According to r2SCANh, MgTiO2F2 (Pc) has a total (electronic + ionic) dielectric constant of 17.4.
According to r2SCANh, Sc2WO6 (P2/c) has a total (electronic + ionic) dielectric constant of 27.4.
According to r2SCAN, hexagonal MgNb<sub>2</sub>O<sub>4</sub> (P6<sub>3</sub>/mmc) has a total (electronic + ionic) dielectric constant of 10.8.
According to r2SCAN0, orthorhombic SrB<sub>2</sub>O<sub>4</sub> (Pccn) has a total (electronic + ionic) dielectric constant of 6.2.
At the r2SCAN level, chalcopyrite BeSiP<sub>2</sub> shows a total (electronic + ionic) dielectric constant of 9.8.
According to r2SCAN+rVV10, rhombohedral NaInSe<sub>2</sub> (R-3m) has a total (electronic + ionic) dielectric constant of 15.3.
According to r2SCAN, Sc2TiO5 (Cmcm) has a total (electronic + ionic) dielectric constant of 21.2.
At the r2SCAN+U level, TiWO5 (P4/n) shows a total (electronic + ionic) dielectric constant of 10.2.
At the r2SCAN level, orthorhombic La<sub>2</sub>LuYTi<sub>4</sub>O<sub>10</sub>S<sub>4</sub> (Amm2) shows a total (electronic + ionic) dielectric constant of 54.3.
At the r2SCAN level, ScAlF6 (R-3) shows a total (electronic + ionic) dielectric constant of 5.9.
At the r2SCAN level, orthorhombic GaTaO<sub>4</sub> (Cmmm) shows a total (electronic + ionic) dielectric constant of 43.5.
At the r2SCANh level, orthorhombic K<sub>2</sub>CdGeSe<sub>2</sub>S<sub>2</sub> (Fmm2) shows a total (electronic + ionic) dielectric constant of 8.4.